3C-GaP, Ti dopant on a Ga site, charge 0, spin 1/2, about D2 symmetry, nucleus: Ga with 4 P at 2.36 Å, 3.87 Å from the atom with the most spin, mean of 4 alike by PBEsol on HSE06 geometries (remark: another electronic state than HSE06's) -> Voronoi atomic spin population ρ 0.000 electrons
ferroelectric orthorhombic HfO2, complex formed by a La dopant on a Hf site and a F dopant on an O site, charge -1, spin 1/2, on the O site with 3 Hf at a mean 2.10 Å, about C1 symmetry, nucleus: Hf with 7 O at 2.06 to 2.22 Å, 3.36 Å from the atom with the most spin by r²SCAN on HSE06 geometries (remark: this charge is never the stable one; the electron may be partly the host's own) -> Voronoi atomic spin population ρ 0.020 electrons
Si2N2O (Cmc21), Ni on Si's site, charge +1, spin 5/2, about C1 symmetry, nucleus: Ni with 1 O at 1.75 Å and 3 N at 1.85 to 1.89 Å, part of the defect and with the most spin by r²SCAN on HSE06 geometries -> Voronoi atomic spin population ρ 1.947 electrons
cubic Y2O3 (Ia-3, #206), complex formed by a F dopant on an O site and a Ca dopant on an Y site, charge -1, spin 1/2, on the Y site with 6 O at a mean 2.28 Å, about C1 symmetry, nucleus: Y with 5 O at 2.23 to 2.35 Å and 1 F at 2.34 Å, with the most spin by r²SCAN on HSE06 geometries -> Voronoi atomic spin population ρ 0.149 electrons
wurtzite AlN (P63mc), Ti on Al's site next to Zr on Al's site, charge -1, spin 1/2, about Cs symmetry, nucleus: N with 3 Al at 1.87 to 1.89 Å, 1 Ti at 2.09 Å and 1 Zr at 2.59 Å, 2.59 Å from the atom with the most spin by r²SCAN on HSE06 geometries (remark: the ground state is unsure) -> Voronoi atomic spin population ρ 0.046 electrons
bixbyite In2O3 (Ia-3, #206), Bi dopant on an In site, charge +1, spin 1/2, on the In site with 6 O at a mean 2.19 Å, about C2 symmetry, nucleus: In with 6 O at 2.12 to 2.26 Å, 3.42 Å from the atom with the most spin, mean of 2 alike by HSE06 -> Voronoi atomic spin population ρ -0.001 electrons, local s-channel spin population (PAW-sphere projection) -0.001 electrons, spin-up minus spin-down p occupation in the atom's PAW sphere -0.002 electrons
3C-SiC, Fe dopant on a Si site, 3C polytype, charge +1, spin 1/2, about D2d symmetry, nucleus: Si with 4 C at 1.88 to 1.92 Å, 3.09 Å from the atom with the most spin, mean of 4 alike by DD-PBE0 on HSE06 geometries (remark: the ground state is unsure; may be spin-contaminated) -> Voronoi atomic spin population ρ 0.011 electrons
baddeleyite (ZrO2), complex formed by a Si dopant on a Zr site and a N dopant on an O site, charge 0, spin 1/2, on the O site with 4 Zr at a mean 2.21 Å, about C1 symmetry, nucleus: Si with 3 O at 1.65 to 1.70 Å and 1 N at 1.77 Å, part of the defect, 1.77 Å from the atom with the most spin by DD-PBE0 on HSE06 geometries (remark: this charge is never the stable one) -> Voronoi atomic spin population ρ -0.002 electrons